* Ir2ZnSi in P4/mmm: GGA-PBEsol theoretical band gap 0.00 eV